Computed values

At the PBE+D3(BJ) level, Hf2SSeTe2 (space group P3m1) (P3m1 order with 30% unlike pairs) shows an average volume per atom of 26 Å3/atom.

At the DFT-PBE level, BiNi₂Y₅ (space group I4/mcm, #140) shows an average volume per atom of 25 Å3/atom.

According to DFT-PBEsol, ordered Mg₀.₇₅Zn₀.₂₅O (space group P4/mmm, #123) has an average volume per atom of 9 Å3/atom.

According to PET-OMat-S (machine-learned potential), Mo₃Ti₃Si₅ (space group Cm, #8) (at 6 GPa) (remark: doubtful: the cells may differ in a second way, such as a distortion that only some of them made, so their differences needn't come from the stated change) has an average volume per atom of 15 Å3/atom.

According to GFN1-xTB (tight binding), Ge₃Si₂C₃ (space group Pm, #6) (+1.6% biaxial strain in the (100) plane) has an average volume per atom of 15 Å3/atom.

According to r2SCAN+D3(BJ), ordered SnSe₁.₅Te₀.₅ (space group P3m1, #156) has an average volume per atom of 27 Å3/atom.

According to DFT-PBE, ZrTiCrN₃ (space group P3m1, #156) has an average volume per atom of 10 Å3/atom.

According to DFT-PBEsol, SnZnAg₆ (space group Pmm2, #25) has an average volume per atom of 17 Å3/atom.